Simulation summary

MoSeTe (Pmma) by PBE+D3(BJ) → mean electron mass 0.67 electron masses
Li9Bi2Sb (Immm) by vdW-DF2 (remark: doubtful) → mean electron mass 0.35 electron masses
La4N3H3 (P2/m) by GGA-PBEsol (remark: doubtful) → mean electron mass 0.57 electron masses
SrCaMg2O8 (P-1) by GGA-PBE → mean electron mass 1.69 electron masses
1T-HfS2, two-dimensional crystal, 2 layers by LDA → mean electron mass 0.41 electron masses
rhombohedral MoS2, two-dimensional crystal, 1 layer by non-SCC DFTB+LJ (tight binding) → mean electron mass 0.58 electron masses
Na2TeO3 (P-3) by SCAN → mean electron mass 1.08 electron masses
SnSiC2 (P3m1) by GGA-PBE → mean electron mass 0.37 electron masses